First-principles data

Calculations on three-coordinated fluorine in 2-nm-thick HfO2 on top of 1.205-nm-thick SiO2 with a dipole potential step of +0.4 V with HSE06 trap levels in a Markov noise model with charge-sheet steps yield a base-10 logarithm of the telegraph noise in µV of 1.93.